First-principles data

1. monoclinic HfO₂, nearest-neighbor Zr_Hf–Nᵢ pair, charge +3, atom: O with 1 N at 1.44 Å and 3 Hf at 2.24 to 2.60 Å, 1.4 Å from the defect: HSE06 ΔSCF on r²SCAN geometries (remark: such values missed their lab check) ΔEB(O 1s) relative to the same site in the perfect lattice 2.53 eV, O 1s core-level binding energy shift relative to the average over O sites in the perfect crystal 2.79 eV
2. slab of GaN with SiO₂-covered polar faces, O atom (bonded to 2 Si at 1.64 to 1.65 Å with an angle of 139°; 2.3 Å from the defect's centre; 2.6 Å into the amorphous SiO2 from the interface at the Ga face (0001) of GaN) at an O vacancy (charge 0; 0.7 Å into the amorphous SiO2 from the interface at the Ga face (0001) of GaN) in a stack: HSE06 ΔSCF (remark: atoms' shifts narrowly missed their lab check; one small model of the interface) oxygen 1s binding energy minus its average over the interior of the amorphous SiO₂ lacking the defect -0.32 eV
3. α-cristobalite SiO2(101) with 4.9 single silanols per nm², O atom (in C4H10O2Sb; bonded to C and Sb; accepting an H bond from O) of the adsorbed product of the step O-H* + Sb(OEt)3 → O-Sb(OEt)2* + EtOH, coverage 0.61 per nm²: PBEsol ΔSCF on r²SCAN+rVV10 geometries (remark: not checked against measurements; the product may have lower forms; less sure, as electrons probably drifted into a level that the hole pulls down) core-level O 1s binding-energy shift (relative to O bonded to C and Sb in gaseous Sb(OEt)3) 0.24 eV
4. amorphous indium zinc oxide with an atomic In:Zn ratio of 5:1, O atom (of a hydroxyl; neighbours In at 2.19 Å (which has 5 O), In at 2.22 Å (6 O), In at 2.44 Å (6 O); H at 0.984 Å; 0.98 Å from the defect) at interstitial H (charge -1; as a hydroxyl; nearest metals In at 2.5 Å, In at 2.6 Å, In at 2.6 Å, In at 2.8 Å and In at 2.9 Å): r²SCAN ΔSCF (remark: a learned potential made the glass; it may ionize in a larger cell; metals trap two of the electrons, and in HSE06 such forms are almost never as stable as charge +1; without the cell's charged background, about 0.2 eV higher per unit of positive charge) ΔEB(O 1s) with respect to the pristine-film O average 1.13 eV
5. SiO₂/relaxed Si₀.₇₅Ge₀.₂₅(001), O atom (bonded to 2 Si at 1.60 to 1.63 Å with an angle of 133°; 3.3 Å from the defect's centre; 1.3 Å into the amorphous SiO2 from the interface) at a Ge dangling bond (backed by three Si) (charge 0; spin moment 1 μB; 0.6 Å into the Si0.75Ge0.25 from the interface) in a stack: r²SCAN ΔSCF on HSE06 geometries (remark: atoms' shifts narrowly missed their lab check; one small model of the interface; the alloy is an ordered stand-in; the mean of any spin-split line) oxygen 1s binding energy minus its average over the interior of the amorphous SiO₂ lacking the defect -0.95 eV
6. amorphous In₃GaZn₂O₈ with an amorphous HfO₂ overlayer, O atom (bonded to 2 Hf at 1.97 to 2.04 Å and 1 Zn at 2.08 Å; 2.5 Å from the defect's centre; 1.6 Å into the amorphous HfO2 from the interface) at interstitial O (charge -2; 0.7 Å into the amorphous HfO2 from the interface) in a stack: r²SCAN ΔSCF on HSE06 geometries (remark: atoms' shifts narrowly missed their lab check; one small model of the interface; includes a wider rearrangement of the stack) O 1s BE shift vs. the same atom without the defect -0.44 eV
7. amorphous oxide with a metal composition of In:Ga:Zn = 3:2:1, O atom (neighbours Ga at 1.87 Å (which has 4 O), Zn at 1.95 Å (4 O), In at 2.07 Å (4 O); 3.2 Å from the defect) at an O vacancy (charge +2; the missing O was bonded to 1 In and 2 Ga; nearest metals In at 1.9 Å, Ga at 2.2 Å, Ga at 2.7 Å, Ga at 3.4 Å and Ga at 3.5 Å): HSE06 ΔSCF on r²SCAN geometries (remark: not checked against measurements; a learned potential made the glass; includes a lasting rearrangement of the glass; without the cell's charged background, about 0.2 eV higher per unit of positive charge) ΔEB(O 1s) with respect to the pristine-film O average 0.55 eV
8. amorphous In₃GaZn₂O₈ with an amorphous Al₂O₃ overlayer, O atom (bonded to 3 Al at 1.74 to 1.79 Å; 2.3 Å from the defect's centre; 5.2 Å into the amorphous Al2O3 from the interface) at an O vacancy (charge 0; 4.2 Å into the amorphous Al2O3 from the interface) in a stack: r²SCAN ΔSCF on HSE06 geometries (remark: atoms' shifts narrowly missed their lab check; one small model of the interface) oxygen 1s binding energy minus its average over the interior of the amorphous Al₂O₃ lacking the defect 0.05 eV